r²SCAN run on In₃Ni₂(10-10) surface in P-3m1, treated as non-magnetic finished: work function Φ = 4.3 eV
r²SCAN+rVV10 run on CuTa(001) surface in P4/nmm finished: work function Φ = 4.7 eV
r²SCAN run on Hf3CuGa3 in C2/m, (113) surface finished: work function Φ = 4.5 eV
r²SCAN run on Be₂Pt₃(01-11) surface in P-3m1 finished: work function Φ = 4.9 eV
r²SCAN run on ZnErAsSe(001) surface in P4/nmm finished: work function Φ = 3.5 eV
r²SCAN run on Al₄Ta₂Zr(301) surface in I4/mmm finished: work function Φ = 4.0 eV
r²SCAN run on Y4PtS2 in Cmcm, (010) surface finished: work function Φ = 3.1 eV
r²SCAN run on Bi₃InBa₂(101) surface in Pnma finished: work function Φ = 3.2 eV
r²SCAN run on ZnGd(110) surface in Pm-3m finished: work function Φ = 3.4 eV
r²SCAN+rVV10 run on NbNi3 in Pmmn, (102) surface, no spin finished: work function Φ = 4.8 eV
r²SCAN run on FeCo6Ga5 in P-3m1, (01-12) surface finished: work function Φ = 4.7 eV
r²SCAN run on inverse perovskite InLa₃O(111) surface finished: work function Φ = 3.1 eV
r²SCAN run on CoYSi₂(111) surface in Cmcm, treated as non-magnetic finished: work function Φ = 4.2 eV
r²SCAN+rVV10 run on NbFeTe₃(100) surface in P2₁/m finished: work function Φ = 4.8 eV
LDA run on Bi₃TeS₆(10-2) surface in P2₁/m finished: work function Φ = 4.8 eV
r²SCAN run on Zr₅Te₄(110) surface in I4/m finished: work function Φ = 3.6 eV